* Pd5Ti3 in P4/mmm, (1 1 0) face, 9.3 Å film: PET-OMAD-S (machine-learned potential) surface energy 1.61 J/m2
* Sc2InN3 in P-3m1, (10-10) surface, 8.5 Å film: PBE surface energy 2.61 J/m2
* Ni3Sb in Pmmn, (1 0 0) face, 6.4 Å film: vdW-DF2 (remark: doubtful: it includes the strain energy of another functional's geometry) surface energy 0.79 J/m2
* ruthenium in Fm-3m, (1 1 1) face, 8.7 Å film: WC (remark: doubtful: it includes the strain energy of another functional's geometry) surface energy 2.79 J/m2